Calculated properties

YCu2 [P6/mmm] was studied in r²SCAN, where its net magnetic moment μ equals 0.00 Bohr magnetons per atom. Au2AgGa intermetallic [Pnma] was studied in r²SCAN, where its net magnetic moment μ equals 0.00 Bohr magnetons per atom. Within r²SCAN, HfTi2N4 [C2/m] is found to have a net magnetic moment μ of 0.00 Bohr magnetons per atom. Rb2SrCdI6 [I4/m] was studied in r²SCAN+rVV10, where its net magnetic moment μ equals 0.00 Bohr magnetons per atom. Within r²SCAN+rVV10, GeTeS [P21/c] is found to have a net magnetic moment μ of 0.00 Bohr magnetons per atom. MnZrSe3 [P-31c] was studied in r²SCAN+rVV10, where its net magnetic moment μ equals 0.00 Bohr magnetons per atom. NbCoPd7 intermetallic [Imm2] was studied in r²SCAN (remark: the magnetic order is undecided), where its net magnetic moment μ equals 0.00 Bohr magnetons per atom. AgGaSiO5 [P4/nmm] was studied in r²SCAN (remark: the magnetic order is undecided), where its net magnetic moment μ equals 0.25 Bohr magnetons per atom. the nickel gallium antimonide NiGa2Sb3 [Imm2] was studied in r²SCAN+rVV10, where its net magnetic moment μ equals 0.00 Bohr magnetons per atom. Within r²SCAN+rVV10, rutile iridium oxide is found to have a net magnetic moment μ of 0.00 Bohr magnetons per atom. Within r²SCAN, the aluminum boride AlB [C2] is found to have a net magnetic moment μ of 0.00 Bohr magnetons per atom. Mn2TeO6 [Pbcn] was studied in r²SCAN, where its net magnetic moment μ equals 0.00 Bohr magnetons per atom. Within r²SCAN, Gd2TaO5 [C2/m] is found to have a net magnetic moment μ of 0.00 Bohr magnetons per atom. Within r²SCAN+rVV10, the calcium tin sulfide Ca2SnS4 [P-4] is found to have a net magnetic moment μ of 0.00 Bohr magnetons per atom. CuMgMnPtSe4 [P3m1] was studied in r²SCAN+rVV10, where its net magnetic moment μ equals 0.00 Bohr magnetons per atom. Within r²SCAN, B2CO5 [Cmc21] is found to have a net magnetic moment μ of 0.00 Bohr magnetons per atom. MoMnIr6 intermetallic [P-6m2] was studied in r²SCAN+rVV10, where its net magnetic moment μ equals 0.00 Bohr magnetons per atom. the bismuth nickel oxide Bi2Ni2O5 [P21212] was studied in r²SCAN+U+rVV10, where its net magnetic moment μ equals 0.00 Bohr magnetons per atom. SrGe4 [P21/m] was studied in r²SCAN+rVV10, where its net magnetic moment μ equals 0.00 Bohr magnetons per atom. Sc2SiTe5 [P2/m] was studied in r²SCAN+rVV10, where its net magnetic moment μ equals 0.00 Bohr magnetons per atom. the hafnium tungsten oxide HfWO4 [P-1] was studied in r²SCAN+U (remark: the magnetic order is undecided), where its net magnetic moment μ equals 0.33 Bohr magnetons per atom. NiTe2 [Pnnm] was studied in r²SCAN+rVV10, where its net magnetic moment μ equals 0.00 Bohr magnetons per atom. Within r²SCAN, NaMg4 intermetallic [P-6] is found to have a net magnetic moment μ of 0.00 Bohr magnetons per atom. SrMn2Co2Al2Ge2 [P4mm] was studied in revTPSS (remark: the magnetic order is undecided), where its net magnetic moment μ equals 0.49 Bohr magnetons per atom.